First-principles data

r2SCAN gives Al2InGa5As7Sb [Pm] a volume of 24.2 Å³ per atom. r2SCAN predicts that Cu₂C₂N₂TeS [No. 6] has a volume of 20.0 Å³ per atom.